* YSc2InN4 (space group I-4m2): PET-MAD-S 1.6 (machine-learned potential) G_H 124.5 GPa, E_VRH 304.7 GPa, second-order elastic constant C11 330.4 GPa, second-order elastic constant C12 102.0 GPa, second-order elastic constant C13 114.2 GPa, second-order elastic constant C33 329.8 GPa